DFT results

compound	space group	case	theory	remark	result
rhombohedral ordered In0.75Al0.25N	R3m	+1.6% biaxial strain in the (0001) plane	DFT-LDA	doubtful: the gap is so narrow that the bands may be crossed or inverted	theoretical bandgap 0.04 eV
orthorhombic BaSrTi2O6	Imm2	+0.75% biaxial strain in the (001) plane	rigid-ion Morse (force field)	doubtful	volume per atom 12.6 A^3/atom